Y6CoSb2 (P-62m); r2SCAN+rVV10; elastic constant (C11): 101 GPa; elastic constant (C12): 57.8 GPa; elastic constant (C13): 42.3 GPa; elastic constant (C33): 96.2 GPa; elastic constant (C44): 49.1 GPa
Zr13Ti2 (P-1); r²SCAN; elastic constant (C44): 55.9 GPa; elastic constant (C55): 52.1 GPa; elastic constant (C66): 59.2 GPa; elastic constant (C14): 2.4 GPa; elastic constant (C15): -0.8 GPa; elastic constant (C16): -1.3 GPa
Pb5O4(SO4) (P21/c); r²SCAN; elastic constant (C11): 79.8 GPa; elastic constant (C12): 12.1 GPa; elastic constant (C13): 25.2 GPa; elastic constant (C22): 40.9 GPa; elastic constant (C23): 16.2 GPa; elastic constant (C33): 45.9 GPa
ZrSbS4 (C2/m); r2SCAN+rVV10; elastic constant (C44): 35.4 GPa; elastic constant (C55): 26.5 GPa; elastic constant (C66): 21.0 GPa; elastic constant (C15): -8.3 GPa; elastic constant (C25): -12.8 GPa; elastic constant (C35): -34.5 GPa
monoclinic HfMo2O8 (C2/c); r²SCAN; elastic constant (C46): 23.0 GPa
C12H14Cl2 (P21/c); r2SCAN+rVV10; elastic constant (C46): 6.4 GPa
Ti8C3N4 (C2/m); r²SCAN; elastic constant (C46): 0.9 GPa
Hf4CuAu (P4/mmm); r²SCAN; elastic constant (C11): 219 GPa; elastic constant (C12): 76.1 GPa; elastic constant (C13): 108 GPa; elastic constant (C33): 179 GPa; elastic constant (C44): 76.8 GPa; elastic constant (C66): 50.6 GPa
LaMg4Ag2 (Cmmm); r²SCAN; elastic constant (C44): 31.6 GPa; elastic constant (C55): 28.1 GPa; elastic constant (C66): 30.4 GPa
HfZrB4 (P6/mmm); r²SCAN; elastic constant (C11): 601 GPa; elastic constant (C12): 58.3 GPa; elastic constant (C13): 121 GPa; elastic constant (C33): 454 GPa; elastic constant (C44): 264 GPa
ScCo3P2 (C2/m); r²SCAN; elastic constant (C11): 387 GPa; elastic constant (C12): 127 GPa; elastic constant (C13): 144 GPa; elastic constant (C22): 349 GPa; elastic constant (C23): 141 GPa; elastic constant (C33): 307 GPa
LaNi5As2 (Immm); r²SCAN; elastic constant (C44): 27.9 GPa; elastic constant (C55): 67.6 GPa; elastic constant (C66): 42.5 GPa
RhTe5 (Cmmm); r2SCAN+rVV10 (remark: elastically unstable); elastic constant (C11): 89.9 GPa; elastic constant (C12): 19.0 GPa; elastic constant (C13): 13.4 GPa; elastic constant (C22): 28.8 GPa; elastic constant (C23): 16.4 GPa; elastic constant (C33): 162 GPa
Ni8Ir2Zn (C2/m); r²SCAN; elastic constant (C11): 379 GPa; elastic constant (C12): 181 GPa; elastic constant (C13): 116 GPa; elastic constant (C22): 315 GPa; elastic constant (C23): 180 GPa; elastic constant (C33): 382 GPa
LaNi4Sn12 (Im-3); r²SCAN; elastic constant (C11): 149 GPa; elastic constant (C12): 46.5 GPa; elastic constant (C44): 22.9 GPa
YAlIrO6 (P-31c); r²SCAN; elastic constant (C11): 308 GPa; elastic constant (C12): 137 GPa; elastic constant (C13): 116 GPa; elastic constant (C33): 205 GPa; elastic constant (C44): 83.5 GPa; elastic constant (C15): 24.8 GPa
K3Cu2O4 (Cmcm); r²SCAN; elastic constant (C44): 5.3 GPa; elastic constant (C55): 27.3 GPa; elastic constant (C66): 12.1 GPa
C10H7F2MnO2 (P-1); r2SCAN+rVV10; elastic constant (C44): 5.9 GPa; elastic constant (C55): 6.6 GPa; elastic constant (C66): 6.6 GPa; elastic constant (C14): -0.7 GPa; elastic constant (C15): 0.9 GPa; elastic constant (C16): 0.4 GPa
Ba2YMn3O7 (Pmmm); r2SCAN+U; elastic constant (C11): 225 GPa; elastic constant (C12): 111 GPa; elastic constant (C13): 64.3 GPa; elastic constant (C22): 229 GPa; elastic constant (C23): 51.4 GPa; elastic constant (C33): 199 GPa
Ba3Y2H2O5 (Imm2); r²SCAN; elastic constant (C44): 23.9 GPa; elastic constant (C55): 46.5 GPa; elastic constant (C66): 25.0 GPa
Mg3PdGa3 (C2/m); r²SCAN; elastic constant (C44): 35.3 GPa; elastic constant (C55): 55.0 GPa; elastic constant (C66): 30.7 GPa; elastic constant (C15): -0.5 GPa; elastic constant (C25): -4.4 GPa; elastic constant (C35): 6.4 GPa
BaEuFe2O5 (P4/mmm); r2SCAN+U; elastic constant (C11): 254 GPa; elastic constant (C12): 157 GPa; elastic constant (C13): 71.9 GPa; elastic constant (C33): 198 GPa; elastic constant (C44): 68.5 GPa; elastic constant (C66): 127 GPa
Ti2Pd3 (Cmcm); r²SCAN; elastic constant (C11): 259 GPa; elastic constant (C12): 131 GPa; elastic constant (C13): 111 GPa; elastic constant (C22): 266 GPa; elastic constant (C23): 129 GPa; elastic constant (C33): 270 GPa
Y6Ge3TeSe2 (C2/m); r2SCAN+rVV10; elastic constant (C46): -8.6 GPa
RbAg3Te2 (C2/m); r2SCAN+rVV10 (remark: elastically unstable); elastic constant (C44): 8.1 GPa; elastic constant (C55): 15.1 GPa; elastic constant (C66): 5.1 GPa; elastic constant (C15): -7.2 GPa; elastic constant (C25): 3.7 GPa; elastic constant (C35): 0.6 GPa
SeS2 (C2); r2SCAN+rVV10; elastic constant (C44): 16.5 GPa; elastic constant (C55): 11.8 GPa; elastic constant (C66): 5.7 GPa; elastic constant (C15): -3.8 GPa; elastic constant (C25): 5.8 GPa; elastic constant (C35): -2.8 GPa
VMoRhPt (Pmmm); r²SCAN; elastic constant (C11): 392 GPa; elastic constant (C12): 248 GPa; elastic constant (C13): 185 GPa; elastic constant (C22): 400 GPa; elastic constant (C23): 185 GPa; elastic constant (C33): 468 GPa
KNiH9C2O10 (P-1); r2SCAN+U; elastic constant (C24): 22.8 GPa; elastic constant (C25): 6.8 GPa; elastic constant (C26): 6.2 GPa; elastic constant (C34): 18.1 GPa; elastic constant (C35): 8.7 GPa; elastic constant (C36): 6.5 GPa
Y4IrTe2S (P2/m); r2SCAN+rVV10; elastic constant (C11): 115 GPa; elastic constant (C12): 45.1 GPa; elastic constant (C13): 49.4 GPa; elastic constant (C22): 125 GPa; elastic constant (C23): 50.5 GPa; elastic constant (C33): 115 GPa
Au3In4 (C2/m); r²SCAN; elastic constant (C46): 3.5 GPa
Mn2Ir (Pnma); r²SCAN; elastic constant (C11): 341 GPa; elastic constant (C12): 108 GPa; elastic constant (C13): 38.9 GPa; elastic constant (C22): 233 GPa; elastic constant (C23): 109 GPa; elastic constant (C33): 336 GPa
CrO(AsO4) (P21/c); r2SCAN+U+rVV10; elastic constant (C11): 260 GPa; elastic constant (C12): 31.7 GPa; elastic constant (C13): -0.8 GPa; elastic constant (C22): 79.5 GPa; elastic constant (C23): 43.7 GPa; elastic constant (C33): 248 GPa